Calculated properties

Q: What does HISS give for a substitutional Ge at the Ga dangling-bond site (three N neighbours) near the interface between SiO2 and the polar faces of GaN (0.6 Å into the GaN from its (0001) gallium-face interface with SiO2 (interface 1)) (remark: one site in one model; the same calculation in HSE06 missed its lab check)?
A: The ε(+1/0) − E_VBM, GaN is 2.23 eV.